DFT results

r2SCAN gives Zn on Ga's site next to interstitial Be in wurtzite GaN (P63mc) (charge +1, Cs symmetry, atom: the defect's Be, with 3 N, 1 Zn and 3 Ga as neighbours) a largest eigenvalue of the on-site force-constant matrix (all other atoms held fixed) of 20.4 eV/Å², an on-site IFC (intermediate axis, other atoms fixed) of 14.0 eV/Å² and a lowest eigenvalue of the single-atom Hessian (all other atoms frozen) of 7.78 eV/Å².